{"compound": "Si", "system": "O–Pt defect pair (Oᵢ–Pt_{Si}), charge -1, Cs symmetry, local vibrational mode: the highest of 2, an asymmetric Si-O-Si stretch", "method": "HSE06 at r²SCAN's lattice", "harmonic wavenumber for a supercell of 64 lattice sites with single-k-point sampling [1/cm]": 1113}
{"compound": "bare AlN(10-10)", "system": "band of the Si-N stretch of N bonded to three Al and Si (mixed with the skeletal bend at Al bonded to four N; one mode per cell) at the reacting site after the step SiMe3(NMe2) → SiMe3* + NMe2*, 0.9 nm² cell", "method": "PBEsol", "remark": "the product may have lower forms", "harmonic vibrational wavenumber ν̃ [1/cm]": 771}